Calculations on a configurationally random alloy of Mn0.062Zr0.938O2 (space group P21/c) with r2SCAN yield a volume per atom of 11.7 A^3/atom.

With r2SCAN+rVV10, we obtain for ZrHSI (space group R3m) a volume per atom of 19.8 A^3/atom.

Calculations on a configurationally random alloy of Ca0.75Ba0.25MoO4 (space group I41/a) with r2SCAN yield a volume per atom of 13.9 A^3/atom.

Calculations on Ag2CuAsS4 (space group I-4) with r2SCAN yield a volume per atom of 21.0 A^3/atom.